rSCAN run on BaNbAuAs2 (space group I-4m2) finished: density of electronic states g(E) within roughly 0.2 eV on either side of the Fermi level = 0.839 states/eV per atom
RS-DDH run on Ca2SnO4 (space group Pnma) finished: calculated smallest valence-to-conduction band gap at the same k-point = 5.311 eV; vs measured: Ca2SnO4 (Pbam): band gap 5.05 eV